First-principles data

formula; symmetry; system; functional; electron affinity (EA) [eV]
BaCuTe₂O₇ (010) surface; No. 40; top layer Ba, then 2 O, from the bulk band edges; HSE06; 2.02